substitutional fluorine impurity (F_O) in amorphous Ga₂O₃, average over sites
functional: DD-PBE0
remark: a learned potential made the glass; not checked against measurements; a lower hop is often missed; one hop doesn't show how mobile it is
lowest barrier to a single site-to-site hop of F, q = +1: 1.41 eV

aqueous conversion of [Fe(C7H5O2)(H2O)5]²⁺ (octahedral, sextet, ligand bound by 1 carboxyl O) to [Fe(C7H6O2)(OH)(H2O)4]²⁺ (octahedral, sextet, ligand bound by 1 carboxyl O, protonated at carboxyl O), balanced by liquid water; ligand, in any protonation state: benzoate
functional: ωB97M-V/SMD//B3LYP-D4 with 12 explicit outer waters and a learned potential's vibrations
remark: not checked against measurements; unsure by about 10 kJ/mol
change in standard Gibbs free energy at 25 °C: 26.0 kJ/mol

HfZrO₄ [Pc], (La(Zr) + W(Hf)) complex, polar orthorhombic phase, Hf and Zr in alternate (001) planes, charge -1, spin 1, about C1 symmetry, nucleus: O with 1 W at 2.06 Å, 1 Hf at 2.15 Å and 1 Zr at 2.17 Å, 2.06 Å from the atom with the most spin
functional: HSE06
¹⁷O hyperfine coupling (Axx + Ayy + Azz)/3: 2.20 MHz
¹⁷O anisotropic HFCC A_aniso (A∥ = A_iso + 2A_aniso): 2.28 MHz
eQV_zz/h at the ¹⁷O nucleus: 2.87 MHz
asymmetry parameter η: 0.86
integrated spin magnetization in the atom's Voronoi volume: 0.070 electrons
s-orbital spin population in the atom's PAW sphere: -0.001 electrons

N dangling bond back-bonded to two Si with H added, near the interface of Si₃N₄ with the polar faces of GaN, Ga-face (0001) GaN/a-Si₃N₄ interface 1, 5.4 Å into the Si₃N₄
functional: HISS
remark: one site in one model; a lower structure may be missing; not checked against measurements
defect passivation energy with a reservoir of H₂ molecules and a mid-gap Fermi level in GaN (negative for an exothermic reaction): -2.64 eV

amorphous mixed oxide of indium, gallium and zinc in the atomic proportions 3:2:1, O atom (bonded to 1 In, 1 Ga and 1 Zn at 1.85 to 2.08 Å), pristine, quenched model 7
functional: r²SCAN with semicore states
remark: such values missed their lab check; a learned potential made the glass
¹⁷O quadrupolar coupling constant C_Q: 5.83 MHz

clean NiAl(110), ordered monolayer of the phosphonic acid C12H24F3O3P (R-PO(OH)2 → RPO3H* + ½ H2, R = 12,12,12-trifluorododecyl), grafting density 4.33 molecules/nm², 1 per simulation cell
functional: BEEF-vdW on rev-vdW-DF2 geometries
remark: this kind of calculation missed its lab check; such changes were mostly too negative
work-function modification Δϕ due to the coating: -0.12 eV

otherwise clean (110)-oriented GaSb surface, reaction Ga(CH3)2* → GaCH3* + CH3* (decomposition of an adsorbed fragment; the group's CH3 moves to a surface Ga atom that is three or more bonds from its site, and its Ga atom bonds to a surface Sb atom that is two bonds from its site) at two bonded surface atoms (Ga-CH3 and Sb-Ga(CH3)2), surface cell area 1.58 nm²
functional: rev-vdW-DF2//r²SCAN+rVV10
remark: not checked against measurements
ΔE_rxn: 0.51 eV
reaction energy for forming the product at the most favorable site found: 0.08 eV

the reaction NH3* + F* → NH2* + HF* on Al/Cu-terminated θ-CuAl2(101)
functional: harmonic transition-state theory on RPBE//rev-vdW-DF2
remark: a lower minimum lies just before the saddle
base-10 logarithm of the per-site forward rate constant in s⁻¹ at 200 °C and unit coverages: -1.3
base-10 logarithm of the per-site forward rate constant in s⁻¹ at 300 °C and unit coverages: 1.1
base-10 logarithm of the per-site forward rate constant in s⁻¹ at 400 °C and unit coverages: 2.8

bare TiO₂(110) in the rutile structure, ordered monolayer of the alcohol C8H18O (R-OH → RO* + H*, R = octyl, H* on a surface anion)
functional: r²SCAN+rVV10 on rev-vdW-DF2 geometries
remark: not checked against measurements; sensitive to the slab's thickness; a small difference, which magnifies errors; at one density or more, protons moved, so the layer isn't quite the equation's product
incremental reaction energy per added molecule (2.61 → 3.49 nm⁻², negative if exothermic): -2.3 eV
incremental reaction energy per added molecule (3.49 → 5.23 nm⁻², negative if exothermic): -0.8 eV

(110) surface of zinc blende (F-43m) ZnO, Δμw = -1.0 eV relative to an isolated H2O molecule at 0 K, most stable of the terminations sampled
functional: r²SCAN+rVV10
remark: not checked against measurements
θ_H2O: 10.3 H2O per nm²

an intermediate of the gas-phase ligand exchange Rh(acac)(cod) + BCl3 → Rh(cod)Cl + BCl2OC(CH3)(CHC(CH3)(O)), singlet, with both the old and the new bonds; acac: acetylacetonate, cod: 1,5-cyclooctadiene
functional: PW6B95-D3(BJ)//ωB97X-D3(BJ)
remark: not checked against measurements
H(298 K) − ΣH(free reactants, 298 K): -56.8 kJ/mol

bare alpha-Al₂O₃ (0001), Cl atom (bonded to Sn, and to Al of the surface) of intact adsorbed SnCl4, surface coverage 0.73 nm⁻²
functional: r²SCAN+rVV10
remark: partly dissociated, with a bond stretched by over 18%; at best metastable, as a reacted form is lower
bond length d(Cl-Sn): 2.65 Å
d(Cl–Al_surf): 2.23 Å
height above the topmost non-hydrogen atom of the adsorbate-free surface: 2.5 Å

amorphous indium gallium oxide with an atomic In:Ga ratio of 1:2, In atom (bonded to 5 O at 2.07 to 2.27 Å), pristine, quenched model 7
functional: LAK on r²SCAN geometries
remark: such values missed their lab check, which had only other elements; a learned potential made the glass
¹¹⁵In nuclear quadrupole coupling constant (C_Q): 298 MHz

reaction Ir(C2H4)2(Cp)* → Ir(C2H4)2* + (Cp)* on Ir(211) precovered with 7.7 CO per nm², 1.82 nm² surface supercell
functional: harmonic transition-state theory on RPBE//rev-vdW-DF2
remark: the barrier may be too high, as the path starts above the reactants' lowest state; DFT didn't follow the whole path; may be too fast, as any rise to the separated fragments isn't counted; the reactant is unbound in this method, so this means little
base-10 logarithm of the forward reaction rate constant in s⁻¹ at 200 °C: -26.5
base-10 logarithm of the forward reaction rate constant in s⁻¹ at 300 °C: -19.7
base-10 logarithm of the forward reaction rate constant in s⁻¹ at 400 °C: -14.9

amorphous indium gallium oxide with an atomic In:Ga ratio of 1:5, O atom (bonded to 2 In and 1 Ga; 3.80 Å from the defect) at an O vacancy with one H 4.1 Å away (charge +1; as H on metal; the missing O was bonded to 3 Ga; the metals nearest to the vacant site are Ga at 2.2 Å, Ga at 2.6 Å, Ga at 2.9 Å, Ga at 3.1 Å and Ga at 3.1 Å)
functional: HSE06 on r²SCAN geometries
remark: such values missed their lab check; a learned potential made the glass
¹⁷O quadrupolar coupling constant C_Q: 4.75 MHz

the reaction Al(iPr-amd)I* → AlI* + iPr-amd* on Al/Cu-terminated η2-CuAl(001) (axes b < c < a), iPr-amd: N,N'-diisopropylacetamidinate
functional: RPBE//rev-vdW-DF2
remark: this method puts whole depositions too far uphill
ΔE of reaction with adsorbates at infinite separation: -0.26 eV

AlN [P6₃mc], (101̄0) cleavage through a layer of interstitial Fe, WZ structure, 1 Fe per 4 primitive 2D cells (1.62 per nm²), cell charge q = 0, cut where the layer spacing is 1.79 Å, Al and N outermost on each face, Fe on the cleaved face after relaxation
functional: r2SCAN
net Bader charge of iron: 0.04 e
d_min(Fe-N): 2.151 Å
Fe height above the topmost host atom: 1.47 Å
μ(Fe): 3.23 μB

amorphous In-Ga oxide (In:Ga = 1:1), In atom (bonded to 6 O; 3.99 Å from the defect) at an O vacancy (charge +2; the missing O was bonded to 3 In and 1 Ga; nearest metals In at 2.1 Å, Ga at 2.2 Å, In at 2.3 Å, In at 2.6 Å and Ga at 3.4 Å)
functional: r2SCAN
remark: not checked against measurements; a learned potential made the glass; without the cell's charged background, about 0.2 eV higher per unit of positive charge; with the core hole its sign may differ
initial-state In 1s core-level shift (CLS) from the mean In binding energy in the defect-free film: 0.14 eV
In 1s binding energy shift in the initial-state approximation, relative to the same atom without the defect: 0.65 eV

gallium vacancy near the heterointerface of pseudomorphic Al₀.₂₅Ga₀.₇₅N grown on GaN(0001), 1.0-Å depth in GaN relative to interface 1, (0001) (Ga-polar) GaN face adjoining Al₀.₂₅Ga₀.₇₅N, bonded to 4 N atoms
functional: HSE06
remark: one site in one model; a metastable level; the defect moves or rebonds away from this site; a broken-symmetry spin state; this method missed its lab check; includes rebonding
Franck–Condon (vertical) charge transition level, +2 → +1, above the GaN valence band edge: 2.02 eV
E_relax after vertical transition (+2 → +1): 1.15 eV
ΔQ = (Σ mi ΔR_i²)^½ between charge states +2 and +1: 11.8 amu^½ Å

In₂O₃ with an amorphous structure, O atom (bonded to 3 In; 2.21 Å from the defect) at an O vacancy holding two H (charge +2; as one H on metal and a hydroxyl; the missing O was bonded to 3 In; nearest metals In at 2.2 Å, In at 2.3 Å, In at 2.4 Å, In at 3.2 Å and In at 3.2 Å)
functional: HSE06 on r²SCAN geometries
remark: such values missed their lab check; a learned potential made the glass
¹⁷O quadrupolar coupling constant C_Q: 5.44 MHz

*MoO₂Cl₂ → *MoOCl₂ + *O on Mo(321) predosed with silicon to 5.4 atoms nm⁻², 1.11 nm² surface supercell
functional: harmonic transition-state theory on r²SCAN+rVV10//rev-vdW-DF2
remark: the same calculation in rev-vdW-DF2 missed its lab check on clean surfaces' barriers; it may split as it lands; may be too fast, as any rise to the separated fragments isn't counted
base-10 logarithm of the forward reaction rate constant in s⁻¹ at 200 °C: 8.0
base-10 logarithm of the forward reaction rate constant in s⁻¹ at 300 °C: 8.8
base-10 logarithm of the forward reaction rate constant in s⁻¹ at 400 °C: 9.3

gaseous C2F5CH2OH, name: 2,2,3,3,3-pentafluoro-1-propanol
functional: binary-encounter-Bethe (BEB) theory on G0W0 levels//ωB97X-D3(BJ)
remark: not checked against measurements
electron kinetic energy at the ionisation cross-section peak (E_peak): 110 eV

amorphous indium gallium oxide with an atomic In:Ga ratio of 2:1, O atom (bonded to 2 In and 2 Ga at 1.97 to 2.22 Å), pristine, quenched model 7
functional: LAK on r²SCAN geometries
remark: such values missed their lab check; a learned potential made the glass
¹⁷O quadrupolar coupling constant C_Q: 1.82 MHz

Hf/Cu(100), single adatom at a close-packed step
functional: transition-state theory on r²SCAN+rVV10
remark: this method missed its lab check on barriers; the adatom is metastable, as it's lower once it enters or rearranges the surface
terrace hopping rate per path at 25 °C: 160 s⁻¹
terrace hopping rate per path at 100 °C: 17000 s⁻¹
terrace hopping rate per path at 250 °C: 3.4e+06 s⁻¹
terrace hopping rate per path at 400 °C: 6.4e+07 s⁻¹